CoSc2O4 (Fd-3m)
functional: r²SCAN+U
magnetic moment per atom: 0.0 μ_B/atom

Re3GeAs6 (I4/mmm)
functional: r²SCAN+rVV10
magnetic moment per atom: 0.0 μ_B/atom

Ti3Al2Si4 (Imm2)
functional: DFT-r2SCAN
magnetic moment per atom: 0.0 μ_B/atom

Cd3Te2Br2 (P4_2/nmc)
functional: r²SCAN+rVV10
magnetic moment per atom: 0.0 μ_B/atom

AgAsSe2 (C2/c)
functional: r²SCAN+rVV10
magnetic moment per atom: 0.0 μ_B/atom

Pt10K3Si5 (R32)
functional: DFT-r2SCAN
magnetic moment per atom: 0.0 μ_B/atom

CaO2 (Pa-3)
functional: DFT-r2SCAN
magnetic moment per atom: 0.0 μ_B/atom

CaLaN3 (Cmcm)
functional: DFT-r2SCAN
magnetic moment per atom: 0.0 μ_B/atom

Au2TaTi2B4 (P2_1/m)
functional: DFT-r2SCAN
magnetic moment per atom: 0.0 μ_B/atom

ThTc3B2 (P6/mmm)
functional: DFT-r2SCAN
remark: the magnetic order is undecided
magnetic moment per atom: 0.0 μ_B/atom

Al4Cu3Ni (Im-3m)
functional: DFT-r2SCAN
magnetic moment per atom: 0.0 μ_B/atom

Ti3La2Cs2O10 (I4/mmm)
functional: r²SCAN+U
magnetic moment per atom: 0.0 μ_B/atom